Relaxed structures from a DFT study of N2H4 adsorbed on Mo(321) precovered with 10.8 F per nm²

They can include metastable forms and reference structures, such as a clean host or a free molecule. Learned potentials proposed many of the starting structures, and made any amorphous part.

A slab (F12H4Mo66N2), relaxed in rev-vdW-DF2 with the first 30 atoms held:
84
Lattice="9.9571 0 0 -1.9914 11.1768 0 0 0 25" pbc="T T F"
Mo 0 0 6
Mo 7.966 1.863 6
Mo 5.974 3.726 6
Mo 3.983 5.588 6
Mo 1.991 7.451 6
Mo 0 9.314 6
Mo 2.987 0.532 6.841
Mo 0.996 2.395 6.841
Mo 8.961 4.258 6.841
Mo 6.97 6.121 6.841
Mo 4.978 7.983 6.841
Mo 2.987 9.846 6.841
Mo 5.974 1.065 7.683
Mo 3.983 2.927 7.683
Mo 1.991 4.79 7.683
Mo 0 6.653 7.683
Mo 7.966 8.516 7.683
Mo 5.974 10.379 7.683
Mo 8.961 1.597 8.525
Mo 6.97 3.46 8.525
Mo 4.978 5.322 8.525
Mo 2.987 7.185 8.525
Mo 0.996 9.048 8.525
Mo -0.996 10.911 8.525
Mo 3.983 0.266 9.366
Mo 1.991 2.129 9.366
Mo 0 3.992 9.366
Mo 7.966 5.854 9.366
Mo 5.974 7.717 9.366
Mo 3.983 9.58 9.366
Mo 6.995 0.807 10.207
Mo 5.001 2.678 10.213
Mo 3.012 4.539 10.222
Mo 1.025 6.396 10.211
Mo -0.971 8.262 10.215
Mo 6.999 10.126 10.215
Mo 0.054 1.311 11.086
Mo 8.015 3.172 11.082
Mo 6.022 5.033 11.092
Mo 4.026 6.902 11.101
Mo 2.037 8.761 11.073
Mo 0.039 10.639 11.071
Mo 4.996 0.022 11.839
Mo 3.006 1.872 11.86
Mo 1.01 3.755 11.868
Mo -0.981 5.588 11.876
Mo 6.987 7.467 11.871
Mo 4.991 9.322 11.856
Mo 7.936 0.415 12.743
Mo 5.943 2.284 12.732
Mo 3.949 4.146 12.748
Mo -0.016 7.877 12.686
Mo 1.967 6.038 12.773
Mo 7.954 9.723 12.752
Mo 1.042 1.171 13.538
Mo 8.961 2.943 13.485
Mo 6.994 4.862 13.498
Mo 5.037 6.742 13.509
Mo 2.981 8.631 13.501
Mo 1.053 10.425 13.505
Mo 4.017 10.871 14.328
Mo 3.992 1.572 14.358
Mo 1.956 3.372 14.378
Mo -0.024 5.264 14.375
Mo 7.966 7.169 14.381
Mo 5.992 8.993 14.361
F 9.081 1.217 14.687
F 7.095 3.106 14.66
F 5.072 4.986 14.669
F 3.106 6.875 14.704
F -0.817 10.6 14.73
F 1.756 9.274 15.238
F 8.286 5.569 15.813
H 0.027 8.708 15.83
F 5.197 0.836 15.866
F 3.229 2.728 15.895
H 1.506 7.21 15.908
F 5.187 10.142 15.884
F 0.971 4.208 15.974
N 0.579 6.773 16.005
N -0.441 7.8 15.952
F 6.952 8.13 15.981
H -0.979 7.817 16.827
H 0.535 6.267 16.896

A slab (F12H4Mo66N2), relaxed in rev-vdW-DF2 with the first 30 atoms held:
84
Lattice="9.9571 0 0 -1.9914 11.1768 0 0 0 25" pbc="T T F"
Mo 0 0 6
Mo 7.966 1.863 6
Mo 5.974 3.726 6
Mo 3.983 5.588 6
Mo 1.991 7.451 6
Mo 0 9.314 6
Mo 2.987 0.532 6.841
Mo 0.996 2.395 6.841
Mo 8.961 4.258 6.841
Mo 6.97 6.121 6.841
Mo 4.978 7.983 6.841
Mo 2.987 9.846 6.841
Mo 5.974 1.065 7.683
Mo 3.983 2.927 7.683
Mo 1.991 4.79 7.683
Mo 0 6.653 7.683
Mo 7.966 8.516 7.683
Mo 5.974 10.379 7.683
Mo 8.961 1.597 8.525
Mo 6.97 3.46 8.525
Mo 4.978 5.322 8.525
Mo 2.987 7.185 8.525
Mo 0.996 9.048 8.525
Mo -0.996 10.911 8.525
Mo 3.983 0.266 9.366
Mo 1.991 2.129 9.366
Mo 0 3.992 9.366
Mo 7.966 5.854 9.366
Mo 5.974 7.717 9.366
Mo 3.983 9.58 9.366
Mo 6.983 0.822 10.208
Mo 4.993 2.68 10.208
Mo 3.008 4.533 10.203
Mo 1.02 6.388 10.205
Mo -0.974 8.255 10.223
Mo 6.995 10.115 10.211
Mo 7.984 3.195 11.05
Mo 0.047 1.299 11.064
Mo 6.012 5.029 11.09
Mo 4.038 6.91 11.098
Mo 2.04 8.759 11.1
Mo 0.05 10.63 11.101
Mo 5.004 0.021 11.842
Mo 1.013 3.716 11.839
Mo 5.008 9.339 11.835
Mo 3 1.867 11.862
Mo -0.995 5.591 11.882
Mo 6.995 7.431 11.9
Mo 7.96 0.472 12.696
Mo 3.944 4.139 12.732
Mo 1.951 6.003 12.732
Mo -0.033 7.872 12.721
Mo 6.014 2.297 12.786
Mo 7.936 9.75 12.765
Mo 9.033 2.987 13.423
Mo 4.987 6.779 13.514
Mo 3.038 8.641 13.549
Mo 1.054 10.497 13.54
Mo 0.991 1.143 13.576
Mo 6.994 4.779 13.695
Mo 2.011 3.397 14.336
Mo 0.081 5.331 14.312
Mo 3.991 1.519 14.36
Mo 7.906 7.106 14.373
Mo 5.998 9.009 14.363
Mo 4.016 10.848 14.356
F 4.871 4.979 14.577
F 1.123 8.707 14.637
F 3.054 6.856 14.659
F -0.876 10.466 14.652
F 6.395 3.032 14.79
N 8.909 2.388 15.629
F 7.24 5.455 15.644
N -0.001 1.372 15.706
F -0.458 6.691 15.739
H 9.513 0.458 15.881
F 5.169 0.737 15.92
H 7.995 1.997 15.896
F 3.113 2.594 15.922
F 1.071 4.388 15.927
F 7.199 8.354 15.903
F 5.374 10.335 15.875
H 9.132 3.149 16.283
H 0.623 1.571 16.502

A slab (F12H4Mo66N2), relaxed in rev-vdW-DF2 with the first 30 atoms held:
84
Lattice="9.9571 0 0 -1.9914 11.1768 0 0 0 25" pbc="T T F"
Mo 0 0 6
Mo 7.966 1.863 6
Mo 5.974 3.726 6
Mo 3.983 5.588 6
Mo 1.991 7.451 6
Mo 0 9.314 6
Mo 2.987 0.532 6.841
Mo 0.996 2.395 6.841
Mo 8.961 4.258 6.841
Mo 6.97 6.121 6.841
Mo 4.978 7.983 6.841
Mo 2.987 9.846 6.841
Mo 5.974 1.065 7.683
Mo 3.983 2.927 7.683
Mo 1.991 4.79 7.683
Mo 0 6.653 7.683
Mo 7.966 8.516 7.683
Mo 5.974 10.379 7.683
Mo 8.961 1.597 8.525
Mo 6.97 3.46 8.525
Mo 4.978 5.322 8.525
Mo 2.987 7.185 8.525
Mo 0.996 9.048 8.525
Mo -0.996 10.911 8.525
Mo 3.983 0.266 9.366
Mo 1.991 2.129 9.366
Mo 0 3.992 9.366
Mo 7.966 5.854 9.366
Mo 5.974 7.717 9.366
Mo 3.983 9.58 9.366
Mo 7 0.806 10.212
Mo 5 2.674 10.193
Mo 3.004 4.541 10.195
Mo 1.014 6.401 10.215
Mo -0.975 8.252 10.216
Mo 6.995 10.116 10.213
Mo 0.045 1.318 11.106
Mo 8.015 3.173 11.095
Mo 6.023 5.033 11.061
Mo 4.023 6.901 11.056
Mo 2.04 8.764 11.09
Mo 0.046 10.623 11.097
Mo 4.998 0.028 11.838
Mo 3.004 1.867 11.833
Mo 1.004 3.751 11.864
Mo -0.974 5.567 11.901
Mo 6.984 7.448 11.86
Mo 4.999 9.297 11.873
Mo 7.95 0.4 12.74
Mo 5.924 2.298 12.724
Mo 3.976 4.165 12.688
Mo 1.994 6.026 12.735
Mo -0.013 7.865 12.75
Mo 7.935 9.726 12.749
Mo 1.052 1.18 13.533
Mo 5.02 6.641 13.529
Mo 3.008 8.664 13.512
Mo 1.039 10.463 13.52
Mo 6.957 4.899 13.56
Mo 9.116 3.005 13.662
Mo 2.113 3.462 14.339
Mo 7.986 7.135 14.347
Mo 3.997 1.556 14.352
Mo -0.008 5.271 14.378
Mo 5.988 9.012 14.361
Mo 4 10.847 14.356
F 7.024 2.95 14.508
F 9.029 1.137 14.645
F 2.957 6.899 14.614
F 1.023 8.701 14.668
F -0.874 10.58 14.664
F 9.18 3.685 15.654
F 1.579 4.833 15.773
N 6.221 5.027 15.773
N 5.087 5.937 15.76
F 5.226 0.87 15.88
F 3.417 2.872 15.882
F -0.798 6.463 15.918
F 7.031 8.109 15.944
F 5.216 10.156 15.906
H 5.898 4.077 16.007
H 4.23 5.44 16.039
H 5.255 6.698 16.43
H 6.903 5.303 16.494

A slab (F12H4Mo66N2), relaxed in rev-vdW-DF2 with the first 30 atoms held:
84
Lattice="9.9571 0 0 -1.9914 11.1768 0 0 0 25" pbc="T T F"
Mo 0 0 6
Mo 7.966 1.863 6
Mo 5.974 3.726 6
Mo 3.983 5.588 6
Mo 1.991 7.451 6
Mo 0 9.314 6
Mo 2.987 0.532 6.841
Mo 0.996 2.395 6.841
Mo 8.961 4.258 6.841
Mo 6.97 6.121 6.841
Mo 4.978 7.983 6.841
Mo 2.987 9.846 6.841
Mo 5.974 1.065 7.683
Mo 3.983 2.927 7.683
Mo 1.991 4.79 7.683
Mo 0 6.653 7.683
Mo 7.966 8.516 7.683
Mo 5.974 10.379 7.683
Mo 8.961 1.597 8.525
Mo 6.97 3.46 8.525
Mo 4.978 5.322 8.525
Mo 2.987 7.185 8.525
Mo 0.996 9.048 8.525
Mo -0.996 10.911 8.525
Mo 3.983 0.266 9.366
Mo 1.991 2.129 9.366
Mo 0 3.992 9.366
Mo 7.966 5.854 9.366
Mo 5.974 7.717 9.366
Mo 3.983 9.58 9.366
Mo 6.994 0.811 10.209
Mo 5.001 2.675 10.213
Mo 3.011 4.541 10.21
Mo 1.02 6.4 10.203
Mo -0.973 8.262 10.214
Mo 6.995 10.125 10.221
Mo 0.045 1.304 11.095
Mo 8.013 3.166 11.087
Mo 6.017 5.032 11.085
Mo 4.033 6.898 11.091
Mo 2.036 8.755 11.094
Mo 0.047 10.62 11.091
Mo 4.997 0.013 11.849
Mo 2.997 1.882 11.846
Mo 1.008 3.737 11.846
Mo 4.998 9.329 11.849
Mo -0.989 5.608 11.865
Mo 6.995 7.459 11.877
Mo 7.931 0.413 12.746
Mo 5.941 2.268 12.731
Mo 3.952 4.128 12.743
Mo 1.958 5.988 12.74
Mo -0.018 7.871 12.724
Mo 7.95 9.707 12.748
Mo 1.028 1.164 13.524
Mo 8.979 3.013 13.503
Mo 6.996 4.843 13.489
Mo 4.993 6.757 13.529
Mo 3.021 8.613 13.528
Mo 1.018 10.492 13.518
Mo 0.049 5.284 14.335
Mo 3.985 1.524 14.368
Mo 1.984 3.377 14.373
Mo 7.887 7.053 14.427
Mo 5.966 8.977 14.375
Mo 3.979 10.835 14.37
F 1.096 8.711 14.63
F 9.049 1.244 14.657
F 7.1 3.147 14.749
F 5.012 4.974 14.681
F 3.056 6.837 14.667
F -0.909 10.566 14.659
F -0.44 6.699 15.762
F 5.19 0.822 15.902
F 3.199 2.68 15.905
F 1.165 4.503 15.92
F 7.263 8.464 15.891
F 5.167 10.123 15.91
H 6.155 5.481 16.312
N 7.108 5.857 16.395
H 7.825 3.997 16.633
H 7.023 6.683 17.003
N 7.854 4.875 17.163
H 8.828 5.194 17.179

A slab (F12H4Mo66N2), relaxed in rev-vdW-DF2 with the first 30 atoms held:
84
Lattice="9.9571 0 0 -1.9914 11.1768 0 0 0 25" pbc="T T F"
Mo 0 0 6
Mo 7.966 1.863 6
Mo 5.974 3.726 6
Mo 3.983 5.588 6
Mo 1.991 7.451 6
Mo 0 9.314 6
Mo 2.987 0.532 6.841
Mo 0.996 2.395 6.841
Mo 8.961 4.258 6.841
Mo 6.97 6.121 6.841
Mo 4.978 7.983 6.841
Mo 2.987 9.846 6.841
Mo 5.974 1.065 7.683
Mo 3.983 2.927 7.683
Mo 1.991 4.79 7.683
Mo 0 6.653 7.683
Mo 7.966 8.516 7.683
Mo 5.974 10.379 7.683
Mo 8.961 1.597 8.525
Mo 6.97 3.46 8.525
Mo 4.978 5.322 8.525
Mo 2.987 7.185 8.525
Mo 0.996 9.048 8.525
Mo -0.996 10.911 8.525
Mo 3.983 0.266 9.366
Mo 1.991 2.129 9.366
Mo 0 3.992 9.366
Mo 7.966 5.854 9.366
Mo 5.974 7.717 9.366
Mo 3.983 9.58 9.366
Mo 6.99 0.802 10.211
Mo 5.004 2.67 10.195
Mo 3.005 4.543 10.217
Mo 1.013 6.398 10.215
Mo -0.973 8.26 10.206
Mo 6.997 10.114 10.216
Mo 4.015 6.912 11.049
Mo 0.045 1.303 11.078
Mo 8.023 3.175 11.102
Mo 6.028 5.021 11.057
Mo 2.033 8.761 11.103
Mo 0.04 10.642 11.111
Mo 4.995 0.015 11.848
Mo 3.001 1.88 11.852
Mo 1.027 3.731 11.88
Mo -0.978 5.594 11.862
Mo 6.985 7.441 11.852
Mo 4.986 9.31 11.869
Mo 7.926 0.399 12.726
Mo 5.938 2.304 12.74
Mo 3.988 4.201 12.683
Mo -0.039 7.868 12.746
Mo 2.019 6.016 12.77
Mo 7.931 9.722 12.751
Mo 5.048 6.68 13.443
Mo 9.032 3.035 13.527
Mo 2.984 8.6 13.535
Mo 1.034 10.47 13.521
Mo 6.968 4.875 13.573
Mo 1.097 1.177 13.654
Mo 4.048 1.593 14.326
Mo 7.984 7.119 14.344
Mo 5.982 9.005 14.348
Mo 1.993 3.428 14.358
Mo 0.013 5.253 14.377
Mo 3.976 10.844 14.366
F 8.994 1.189 14.567
F 7.084 2.993 14.622
F 0.969 8.713 14.648
F -0.931 10.492 14.637
F 2.659 6.891 14.718
F 1.377 1.816 15.652
F 3.687 3.16 15.702
N 6.073 5.075 15.726
N 4.948 5.997 15.651
F 5.226 0.879 15.888
F 1.267 4.627 15.907
H 4.077 5.487 15.853
F -0.88 6.316 15.938
F 7.019 8.09 15.934
F 5.198 10.139 15.898
H 5.707 4.139 15.959
H 5.061 6.737 16.355
H 6.713 5.362 16.48

A slab (F12Mo66), relaxed in rev-vdW-DF2 with the first 30 atoms held:
78
Lattice="9.9571 0 0 -1.9914 11.1768 0 0 0 25" pbc="T T F"
Mo 0 0 6
Mo 7.966 1.863 6
Mo 5.974 3.726 6
Mo 3.983 5.588 6
Mo 1.991 7.451 6
Mo 0 9.314 6
Mo 2.987 0.532 6.841
Mo 0.996 2.395 6.841
Mo 8.961 4.258 6.841
Mo 6.97 6.121 6.841
Mo 4.978 7.983 6.841
Mo 2.987 9.846 6.841
Mo 5.974 1.065 7.683
Mo 3.983 2.927 7.683
Mo 1.991 4.79 7.683
Mo 0 6.653 7.683
Mo 7.966 8.516 7.683
Mo 5.974 10.379 7.683
Mo 8.961 1.597 8.525
Mo 6.97 3.46 8.525
Mo 4.978 5.322 8.525
Mo 2.987 7.185 8.525
Mo 0.996 9.048 8.525
Mo -0.996 10.911 8.525
Mo 3.983 0.266 9.366
Mo 1.991 2.129 9.366
Mo 0 3.992 9.366
Mo 7.966 5.854 9.366
Mo 5.974 7.717 9.366
Mo 3.983 9.58 9.366
Mo 6.988 0.818 10.203
Mo 5.003 2.681 10.211
Mo 3.004 4.535 10.207
Mo 1.02 6.4 10.212
Mo -0.972 8.258 10.219
Mo 6.993 10.114 10.216
Mo 0.041 1.3 11.058
Mo 7.998 3.188 11.084
Mo 6.016 5.031 11.087
Mo 4.037 6.899 11.106
Mo 2.045 8.755 11.101
Mo 0.049 10.613 11.087
Mo 4.993 0.015 11.844
Mo 1.006 3.741 11.832
Mo 5.001 9.331 11.842
Mo 2.986 1.872 11.852
Mo -0.997 5.595 11.887
Mo 6.999 7.452 11.891
Mo 7.955 0.435 12.718
Mo 3.936 4.124 12.728
Mo -0.024 7.877 12.736
Mo 5.969 2.267 12.75
Mo 1.952 5.991 12.751
Mo 7.947 9.757 12.758
Mo 0.973 1.196 13.474
Mo 8.988 2.904 13.462
Mo 4.998 6.75 13.521
Mo 3.02 8.634 13.535
Mo 1.049 10.488 13.523
Mo 7.057 4.881 13.671
Mo 0.047 5.3 14.346
Mo 3.99 1.526 14.357
Mo 1.951 3.378 14.373
Mo 7.922 7.138 14.385
Mo 5.969 8.998 14.377
Mo 4.012 10.868 14.366
F 4.949 4.904 14.555
F 1.094 8.702 14.629
F 7.11 3.02 14.668
F 3.073 6.847 14.652
F -0.9 10.633 14.657
F 7.203 5.534 15.639
F -0.457 6.705 15.739
F 5.187 0.817 15.897
F 3.162 2.655 15.884
F 1.174 4.524 15.902
F 7.196 8.371 15.894
F 5.165 10.126 15.913
